Simulation summary

| crystal | space group | method | density of states within about 0.2 eV of the Fermi level [states/eV per atom] |
|---|---|---|---|
| A15 SbV3 | Pm-3n | AM05 | 0.668 |